Calculated properties

crystal & space group & functional & mass density [g/cm^3] \\
\hline
monoclinic CeHg$_{3}$Se$_{2}$F$_{6}$ & C2/m & r2SCAN+rVV10 & 7.76 \\
tetragonal Sr$_{2}$CoGe$_{2}$O$_{7}$ & P$\bar{4}$2$_{1}$m & r2SCAN+U & 4.58 \\
trigonal Sr$_{3}$Cu$_{2}$Zn$_{2}$Bi$_{4}$ & P$\bar{3}$m1 & r2SCAN+rVV10 & 7.36 \\
Ti2PdPtCu2Ga2 & P-4m2 & r²SCAN & 9.68 \\
monoclinic Au$_{2}$SbF$_{8}$ & C2/m & r2SCAN+rVV10 & 7.10 \\
triclinic CuMn$_{3}$Cr$_{2}$(PO$_{4}$)$_{6}$ & P1 & r2SCAN+U & 3.59 \\
La2FePd3As4 & P-4m2 & r²SCAN & 8.13 \\
orthorhombic Ni$_{3}$Pt & Imm2 & r²SCAN & 12.8 \\
Y6CoGa2 & P-62m & r²SCAN & 5.25 \\
monoclinic BaAgAsSe$_{3}$ & C2/m & r2SCAN+rVV10 & 5.53 \\
Ba6Sr8Ir & R-3 & r²SCAN & 3.33 \\
cubic Sr$_{2}$MnSnO$_{6}$ & Fm$\bar{3}$m & r2SCAN+U & 6.10 \\
BaCuAsSe3 & P21/m & r2SCAN+rVV10 & 5.72 \\
hexagonal Mo$_{4}$GaSnC$_{2}$ & P$\bar{6}$m2 & r²SCAN & 8.84 \\
monoclinic V$_{3}$Te$_{4}$ & C2/m & r²SCAN & 6.42 \\
tetragonal EuCu$_{2}$Sb$_{2}$ & P4/nmm & r²SCAN & 7.95 \\